DFT results

- monoclinic TiHfZn2Cu4Se8 [C2, monoclinic]: GGA-PBE formation energy referenced to the I-4 phases of Cu2ZnHfSe4 and Cu2ZnTiSe4 0.316 meV/atom